DFT results

At the r2SCAN level, NiSiSe (space group Pca2₁, orthorhombic) shows an average QTAIM charge of Ni of -0.21 e, an average QTAIM charge of Si of 0.88 e and an average QTAIM charge of Se of -0.67 e.